Task: estimate the r²SCAN with HSE06 band edges result for a missing Ga atom in Ga1 In1 N2 (I-42d).
Answer: zero phonon line (electron capture at charge +2) 0.87 eV and relaxation energy (electron capture at charge +2) 0.98 eV